compound; symmetry; theory; bulk modulus B [GPa]
PtRhMo2; #47; PBEsol; 299
RbSiH3; P21/m; PBEsol; 13
TaGaO4; #65; r2SCAN; 221
Ag2RhZr; #139; SevenNet-l3i5 (machine-learned potential); 124
GaPtW6; #200; PET-OMat-S (machine-learned potential); 257
Zn4Cd2Se3Te3; #156; Stillinger-Weber (force field); 59
CaSrNCl; #164; PET-OMat-S (machine-learned potential); 50
Na2YAsO4; P2/m; PBEsol; 93
NiW3Ta2; #166; MACE-MPA-0 (machine-learned potential); 278
CrNb5; #123; HSE06; 190
Sc2YLi3S3Te3; #157; PET-MAD-S 1.6 (machine-learned potential); 43
Rb2AcYTe2S2; P2/m; PBEsol; 31